gas-phase conversion of WCl₅ to W(OOH)Cl₄ via protonolysis by H₂O₂ with release of HCl / ωB97X-D3(BJ) / W-O bond length in the first product (bond formed by the reaction): 1.91 Å / Mayer bond order (MBO) of the newly formed W–O bond in the first product: 1.36 / Hirshfeld atomic charge of tungsten in product 1: 0.54 e / r(H–Cl) for the bond formed in the second product: 1.28 Å / BO_Mayer(H–Cl) of the new bond in product 2: 0.99
intermediate state in W-O bond cleavage by HF(aq) in WO₃ modeled as the cluster WO₂(OH)-OWO₂OH, 4 further explicit waters, etchant at 1 mol/L, a path on which the metal first binds the new group; at this point: with the bond whole and a new group other than water on the metal / B3LYP-D4/C-PCM / r(W–O_leaving): 1.884 Å / interatomic distance between W and F in the new bond: 1.940 Å / angle between the newly formed bond and the leaving-group bond: 151 °